Compound & Case & Method & Remark & log₁₀ of the uptake selectivity ratio, TaN(100) over SiO2, at 150 °C & log₁₀ of the uptake selectivity ratio, TaN(100) over SiO2, at 250 °C & log₁₀ of the uptake selectivity ratio, TaN(100) over SiO2, at 350 °C \\
\hline
bare cubic TaN(100), distorted versus amorphous SiO2 with 4.1 OH per nm² & initial uptake of dicarbonyl(cyclopentadienyl)(ethyl)ruthenium with no inhibitor, precursor at 10 Pa & transition-state theory on r2SCAN+rVV10 (no better than guessing on published processes) & this method missed its lab check on sticking probabilities; first steps on ideal surfaces, not a film's selectivity; one patch of a glass that a learned potential made; the slab has a lower form; this approach missed its lab check on selectivity; uptake on SiO2 is rough; uptake on TaN(100) may be too high & 6.3 & 6.1 & 5.9 \\